Calculated properties

## YZn2Ge in P4/mmm, tetragonal, (001) biaxial strain, ε = +2.4%
r2SCAN results
εzz (z normal to the (001) plane): -1.310 %

## MgLiCuSnS4 in I-4, tetragonal, (001) biaxial strain, ε = +1%
HSE06 results
εzz (z normal to the (001) plane): -1.283 %